DFT results

r2SCAN+rVV10 run on Fm-3m BaS(100) on Fd-3m Si(110), fit 4 finished: work of separation = 0.566 J/m^2, shortest interatomic distance across the interface = 2.28 Å, interface dipole barrier = -2.86 eV